orthorhombic Ca8Mg2In [Imm2]; DFT-r2SCAN; d_NN(Ca–In): 3.25 angstrom; d_NN(Ca–Mg): 3.32 angstrom
tetragonal Sc2FeIn8 [P4/mmm]; DFT-r2SCAN (remark: metallic, and in good metals electrons carry most of the heat); B/G ratio: 2.22; compressional wave velocity: 3.81 km/s; shear-wave speed c_s: 2.02 km/s; average sound velocity: 2.26 km/s; Debye temperature T_D: 240 K; theoretical minimum κ_L: 0.56 W/m·K
monoclinic Zr3NbMn8 [Cm]; DFT-r2SCAN; Zr 4d orbital occupancy per atom: 3.2; DOS-weighted average of E − E_F over occupied Zr 4d states: -1.82 eV; Nb 4d orbital occupancy per atom: 4.4; DOS-weighted average of E − E_F over occupied Nb 4d states: -1.79 eV; Mn 3d orbital occupancy per atom: 5.6; DOS-weighted average of E − E_F over occupied Mn 3d states: -2.83 eV
orthorhombic YCo5Ge3 [Cmcm]; DFT-r2SCAN; atomic volume: 14.6 A^3/atom